MgSeO4 (I-4), (100) surface, 10.8 Å film
functional: r2SCAN
calculated bandgap: 4.3 eV